Q: What does hybrid DFT (HSE06) give for the (100) surface of V5Pd7 (C2/m) (12.2 Å film)?
A: The calculated E_gap is 0.00 eV.

Q: What does PBEsol+D3(BJ) give for a (10-10) slab of Cs2CaCdI6 (P-3m1, #164) (14.3 Å film)?
A: The calculated E_gap is 2.50 eV.

Task: estimate the hybrid DFT (HSE06) result for a (010) slab of TlI3 (thallous triiodide) (Pnma, #62) (15.5 Å film).
Answer: calculated E_gap 2.49 eV

Task: estimate the hybrid DFT (HSE06) result for TiPtGa (P63/mmc, #194).
Answer: calculated E_gap 0.00 eV

Task: estimate the DFT-PBEsol result for Rh2Ag2Cu10TaAl (Fmm2, #42).
Answer: calculated E_gap 0.00 eV

Q: What does DFT (LDA) give for a (010) slab of CdHg4SeTe4 (Imm2, #44) (9.1 Å film)?
A: The calculated E_gap is 0.71 eV.

Task: estimate the DFT (LDA) result for a (111) slab of cubic dimagnesium germanide (3.7 Å film).
Answer: calculated E_gap 0.59 eV
Measurements on bulk Mg2Ge (cubic, Fm-3m) find a band gap of 0.55 eV.

Task: estimate the HSE03 result for a (110) slab of MnRh5In4 (P4/mmm, #123) (4.5 Å film).
Answer: calculated E_gap 0.00 eV

Task: estimate the HSE03 result for a (110)-oriented slab of Pd2AuZn (about 9 Å thick, with Mg for the outermost Au).
Answer: calculated E_gap 0.00 eV

Task: estimate the optB86b-vdW result for CeNi2Ge2 (I4/mmm, #139).
Answer: calculated E_gap 0.00 eV
When CeNi2Ge2 (I4/mmm) is measured, the band gap is 0 eV (a metal, no gap).

Q: What does HSE12s give for a (001)-oriented slab of Zr3Au2Zn4 (about 14 Å thick ({10-11} on the underlying hexagonal axes), with Hg for the outermost Zn)?
A: The calculated E_gap is 0.00 eV.

Task: estimate the OFR2 result for a (100) slab of Ca2MgNi2 (Immm, #71) (6.2 Å film).
Answer: calculated E_gap 0.00 eV

Q: What does HSE06+D3(BJ) give for a 2D sheet of Pt4S5Te3 (Pm, #6) (2 layers) (remark: doubtful)?
A: The calculated E_gap is 0.20 eV.

Q: What does MS-PBEl give for a (11-20) slab of BaLaZn2Si2 (P-3m1, #164) (8.5 Å film)?
A: The calculated E_gap is 0.00 eV.

Q: What does hybrid DFT (HSE06) give for Ta2Cr (I4/mmm)?
A: The calculated E_gap is 0.00 eV.

Q: What does hybrid DFT (HSE06) give for a (101) slab of MgY8S4 (I4/m, #87) (7.3 Å film)?
A: The calculated E_gap is 0.00 eV.

Q: What does hybrid DFT (HSE06) give for Rb2UO4 (rubidium monouranate) (I4/mmm, #139)?
A: The calculated E_gap is 3.88 eV.

Q: What does DFT-PBEsol give for a (10-11) slab of GdGa2 (P6/mmm, #191) (10.8 Å film)?
A: The calculated E_gap is 0.00 eV.

Q: What does r2SCANh give for Pb6SeS2Br6 (C2/m, #12)?
A: The calculated E_gap is 2.25 eV.

Q: What does hybrid DFT (HSE06) give for a (11-20) slab of Ti2Mo3 (R-3m, #166) (6.6 Å film)?
A: The calculated E_gap is 0.00 eV.

Q: What does hybrid DFT (HSE06) give for a (110) slab of TiNb (P4/mmm, #123) (14.5 Å film)?
A: The calculated E_gap is 0.00 eV.

Task: estimate the hybrid DFT (HSE06) result for a (111) slab of Mg6Bi2N (Fm-3m, #225) (20.8 Å film).
Answer: calculated E_gap 0.00 eV

Task: estimate the DFT (r2SCAN) result for a (001) slab of La3NPSb (P21/m, #11) (9.2 Å film).
Answer: calculated E_gap 0.35 eV

Task: estimate the hybrid DFT (HSE06) result for Mg4Zn3HgF8 (R-3m, #166).
Answer: calculated E_gap 0.00 eV

Q: What does hybrid DFT (HSE06) give for a (100) slab of NbRh2Zn (I4/mmm, #139) (6.1 Å film)?
A: The calculated E_gap is 0.00 eV.

Task: estimate the hybrid DFT (HSE06) result for SrSiAs2 (I-42d).
Answer: calculated E_gap 1.45 eV

Q: What does r2SCAN+D3(BJ) give for a 2D sheet of Hf3SSe2Te3 (R3, #146) (2 layers)?
A: The calculated E_gap is 0.15 eV.

Q: What does hybrid DFT (HSE06) give for Rb2RhF6 (P-3m1)?
A: The calculated E_gap is 2.23 eV.

Q: What does hybrid DFT (HSE06) give for Sc3FeGa3Sn2 (P-62m, #189)?
A: The calculated E_gap is 0.00 eV.

Q: What does hybrid DFT (HSE06) give for a (010) slab of Sc6Au5Ag (Cmmm, #65) (14.3 Å film)?
A: The calculated E_gap is 0.00 eV.

Q: What does DFT (r2SCAN) give for the (100) surface of Ag13In2 (P-1) (9.9 Å film)?
A: The calculated E_gap is 0.00 eV.

Q: What does hybrid DFT (HSE06) give for a (11-20) slab of Mg2SeTe (R-3m, #166) (12.1 Å film)?
A: The calculated E_gap is 1.64 eV.